| compound | system | theory | remark | atomic s spin population ρ$_{s}$ in the PAW sphere [electrons] | p contribution to the atom's net spin in its projector augmented-wave (PAW) sphere [electrons] |
|---|---|---|---|---|---|
| a-InGaZnO (In:Ga:Zn = 2:1:1) | O atom (neighbours Ga at 1.87 Å (which has 4 O), Zn at 1.96 Å (4 O), In at 2.20 Å (5 O); H at 2.24 Å; 2.24 Å from the defect) at an O vacancy holding two H (charge +1; as two H on metals; the missing O was bonded to 1 In, 1 Ga and 1 Zn; nearest metals Zn at 1.7 Å, Ga at 2.0 Å, In at 2.3 Å, Ga at 2.8 Å and Zn at 3.6 Å) | LAK on r2SCAN geometries | a learned potential made the glass; the structure isn't a minimum in HSE06; this form is never the stable one in HSE06 | 0.003 | 0.095 |